{"compound": "Co-Pd compound CoPd", "space_group": "P63/mmc", "method": "MACE-MPA-0 (machine-learned potential)", "V/N [Å^3/atom]": 13.4}